Simulation summary

When Sn at the Si position (Sn_Si) in orthorhombic CuSiO3 (space group Pmma) (12.5% Sn substitution) is calculated with rVV10 (remark: not the ground state), the cell spin magnetic moment is 8 Bohr magnetons and the max. atomic spin moment ms is 0.661 Bohr magnetons.